First-principles data

YOF (#164)
functional: r2SCAN+rVV10
net magnetic moment: 0.00 μB per atom

tetragonal BaNi₂As₂, (001) face, no spin
functional: r2SCAN+rVV10
work function: 1.59 eV